Calculated properties

clean tungsten (110) surface, W(CO)6 adsorbed on a full inhibitor layer of (dimethylamino)trimethylsilane (bound by SiMe3(NMe2) → SiC5H14N* + ½ H2; 2.0 per nm²), 1.48 nm² periodic slab model by rev-vdW-DF2//r2SCAN+rVV10 (remark: not checked against measurements) -> adsorption energy for molecular (undissociated) adsorption, negative if favourable -0.38 eV